Task: estimate the DFT-r2SCAN result for vanadium on the Ta site in Ta2GaC MAX phase (P6_3/mmc) (substituted fraction x = 1/16).
Answer: lattice constant a 3.098 Å, cell parameter along the c axis 13.51 Å, ⟨d⟩ from the doped site to its 3 NNs 2.079 Å and atomic volume change ΔΩ/Ω0 -0.912 %